Computed values

AuSr2P in R3m, No. 160 by WC → enthalpy of formation -0.81 eV atom⁻¹
LiCuGa2Se4 in I-4 by PET-MAD-S 1.6 (machine-learned potential) → enthalpy of formation -0.82 eV atom⁻¹
ordered AlP0.5Sb0.5 in R3m, No. 160 by WC (remark: doubtful: it includes the strain energy of another functional's geometry) → enthalpy of formation -0.29 eV atom⁻¹
ordered HgS0.75Se0.25 in I4/mmm, No. 139 by LAK → enthalpy of formation 0.14 eV atom⁻¹
Sr2Ag2AsPO8 in Amm2 by r2SCAN → enthalpy of formation -2.09 eV atom⁻¹
InGaSb2 in P-4m2 by LDA → enthalpy of formation -0.09 eV atom⁻¹
Zn6S5Se in Pmm2, No. 25 by r2SCAN → enthalpy of formation -0.97 eV atom⁻¹
AlAgMg2Te4 in I-42m, No. 121 by r2SCAN+rVV10 → enthalpy of formation -0.71 eV atom⁻¹
IrLa in P6_3/mmc, No. 194 by rSCAN → enthalpy of formation -0.83 eV atom⁻¹
Hg3SbAs2P3 in P31m, No. 157 by rVV10 → enthalpy of formation 0.08 eV atom⁻¹
Rh2As in Fm-3m by r2SCAN → enthalpy of formation -0.53 eV atom⁻¹
Ca2Li3 in P-3m1 by r2SCAN → enthalpy of formation 0.10 eV atom⁻¹
LiRu3Si2 in P4/mmm, No. 123 by PET-MAD-S 1.6 (machine-learned potential) → enthalpy of formation -0.39 eV atom⁻¹
ordered SnSe0.25Te0.75 in Pmmm, No. 47 by BLYP (remark: doubtful: it includes the strain energy of another functional's geometry) → enthalpy of formation -0.23 eV atom⁻¹
ordered Zr1.5Ti0.5PTe2 in Pm, No. 6 by rVV10 → enthalpy of formation -1.00 eV atom⁻¹
copper gallium ditelluride in R-3m, No. 166 by r2SCAN → enthalpy of formation -0.10 eV atom⁻¹ [measured: CuGaTe2 (I-42d): formation enthalpy = -168.2 kJ/mol]